Calculations on Sr2TiNbO6 (P4/mmm) with GGA-PBEsol yield an E_f of -3.15 eV/atom. With GGA-PBEsol, we obtain for hexagonal Ni2In (P63/mmc) (remark: doubtful) a density of states within about 0.2 eV of the Fermi energy of 0.653 states/eV per atom. Calculations on BiVC2 (P63mc) with HSE yield a theoretical electronic band gap of 0.36 eV. Calculations on Cr2OSeI2 (Pmm2) with r²SCAN+rVV10 yield a maximum local spin moment of 3.192 μ_B. Experiment gives unstrained HfSiO4 (amorphous) a band gap of 6.0 eV. Calculations on HfSiO4 (P-6m2) (-4.5% biaxial strain in the (0001) plane, other dimensions held) with HSE06@PBE yield a theoretical electronic band gap of 6.31 eV. Calculations on LuPtTaZn (P4mm, tetragonal) with GGA-PBEsol yield a mean atomic volume of 17.8 Å^3/atom. With GGA-PBEsol, we obtain for Rh4SiAs (R-3m) a crystallographic density D_x of 9.652 g/cm3, an average nearest-neighbor distance of 2.417 Å, a unit cell dimension a of 3.975 Å, a lattice constant c of 19.41 Å and a mean bond length between the Si site and its 8 nearest neighbours of 2.420 Å. Calculations on GaGdGe (P-6m2, hexagonal) with GGA-PBE (remark: doubtful) yield a density of states within about 0.2 eV of the Fermi energy of 0.466 states/eV per atom and a spin polarisation of the electronic states near the Fermi level of -46.21 %.